Simulation summary

formula, case, method, result
isolated system of one neutral niobium atom and one neutral antimony atom, "lowest electronic state found, positive when Sb carries the partial positive charge", scalar-relativistic r2SCAN, dipole moment (2.4 Å apart) -3.96 D
an isolated pair of neutral K and La atoms, "lowest electronic state found, positive if the La end is positive", scalar-relativistic r2SCAN, dipole moment (2 Å apart) -1.94 D; dipole moment (2.2 Å apart) -2.35 D; dipole moment (2.4 Å apart) -2.96 D; dipole moment (2.6 Å apart) -3.57 D; dipole moment (2.8 Å apart) -4.08 D; dipole moment (3 Å apart) -4.47 D
"gaseous Ga(C9H19N)(C3HF6O)3 (C9H19N has SMILES CC1(C)CCCC(C)(C)N1, C3HF6O has SMILES [O-]C(C(F)(F)F)C(F)(F)F)", "from the crystal with space group P21/c, 4 formula units per primitive cell, hypothetical packing copied from the In analogue", rev-vdW-DF2, dipole moment 9.25 D; mean Ga-O bond length 1.841 Å; mean Ga-N bond length 2.048 Å
gaseous GaH(PH3), name: hydrido(phosphine)gallium, ωB97M-V without VV10//ωB97X-D3(BJ), dipole moment 2.15 D
gaseous ZrCl4(py), py: pyridine, PBE0-D3(BJ), dipole moment 7.77 D; HOMO energy -8.52 eV; calculated HOMO-LUMO gap 6.00 eV; zero-point energy 252.7 kJ/mol; standard entropy at 298 K 493 J/(mol K); harmonic wavenumber of the strongest infrared band 400 cm-1
isolated system of one neutral lutetium atom and one neutral bismuth atom, "lowest electronic state found, positive when Bi carries the partial positive charge", scalar-relativistic r2SCAN, dipole moment (1 Å apart) -5.25 D; dipole moment (1.1 Å apart) -5.33 D; dipole moment (1.2 Å apart) -2.32 D; dipole moment (1.3 Å apart) -2.58 D; dipole moment (1.4 Å apart) -2.58 D; dipole moment (1.5 Å apart) -0.91 D
gaseous As(OMe)3, -, PBE0-D3(BJ), dipole moment 1.46 D; HOMO energy -7.52 eV; calculated HOMO-LUMO gap 7.32 eV; zero-point energy 331.8 kJ/mol; standard entropy at 298 K 431 J/(mol K); harmonic wavenumber of the strongest infrared band 1089 cm-1
gaseous MgCp(NHtBu), -, PBE0-D3(BJ), dipole moment 0.52 D; HOMO energy -5.50 eV; calculated HOMO-LUMO gap 5.05 eV; zero-point energy 579.5 kJ/mol; standard entropy at 298 K 464 J/(mol K); harmonic wavenumber of the strongest infrared band 805 cm-1
an isolated pair of neutral B and Ge atoms, "lowest electronic state found, positive if the Ge end is positive", scalar-relativistic r2SCAN, dipole moment (0.1 Å apart) 2.68 D; dipole moment (0.125 Å apart) 0.43 D; dipole moment (0.15 Å apart) 0.07 D; dipole moment (0.2 Å apart) 0.94 D; dipole moment (0.25 Å apart) 2.02 D; dipole moment (0.3 Å apart) 2.94 D
gaseous MoF(OH)4, -, PBE0-D3(BJ), dipole moment 1.12 D; HOMO energy -6.74 eV; calculated HOMO-LUMO gap 3.42 eV; zero-point energy 149.9 kJ/mol; standard entropy at 298 K 385 J/(mol K); harmonic wavenumber of the strongest infrared band 713 cm-1
gaseous InMe2(Me-amd), "name: (N,N'-dimethylacetamidinato)dimethylindium", ωB97M-V without VV10//ωB97X-D3(BJ), dipole moment 2.25 D
gaseous CFCl3, -, PBE0-D3(BJ), dipole moment 0.39 D; HOMO energy -9.14 eV; calculated HOMO-LUMO gap 7.77 eV; zero-point energy 29.8 kJ/mol; standard entropy at 298 K 310 J/(mol K); harmonic wavenumber of the strongest infrared band 841 cm-1
gaseous SiBr2(CH3)2, -, PBE0-D3(BJ), dipole moment 2.40 D; HOMO energy -8.18 eV; calculated HOMO-LUMO gap 7.76 eV; zero-point energy 201.2 kJ/mol; standard entropy at 298 K 382 J/(mol K)
gaseous TaClBr3, name: tribromochlorotantalum, ωB97M-V without VV10//ωB97X-D3(BJ), dipole moment 0.12 D
isolated system of one neutral scandium atom and one neutral technetium atom, "lowest electronic state found, positive when Tc carries the partial positive charge", scalar-relativistic r2SCAN, dipole moment (2 Å apart) -1.89 D
gaseous In2(tmeda)(Me)6, "from the crystal with space group P21/c, 2 formula units per primitive cell, hypothetical packing copied from the Ga analogue", rev-vdW-DF2, dipole moment 0.64 D; lowest harmonic wavenumber 6 cm-1; mean In-C bond length 2.200 Å; mean In-N bond length 2.480 Å